Crystal; System; Functional; Remark; Transition level ε(+/-) measured down from the CBM [eV]; CTL (+1/-1) depth from the CBM, including any downhill hop at each charge [eV]
an O vacancy holding one H in amorphous InGaZnO4 of low density (4.75 g/cm³); mean over 3 sites with 1 In + 1 Ga + 1 Zn around the site; DFT-HSE06; "a learned potential made the glass; not checked against measurements; the RPA puts such levels lower in energy; some of its traps are shallow in r2SCAN, and may ionise in a larger cell"; -0.06; -0.38